Compound & Functional & Remark & Thermochemical threshold energy at 0 K [eV] \\
\hline
TaCl + O⁺ + 2e⁻ channel in the electron ionization of gas-phase TaOCl & CCSD(T)//ωB97X-D3(BJ) & not checked against measurements; a ground state's spin is unsure; lacks the spin-orbit correction & 21.72 \\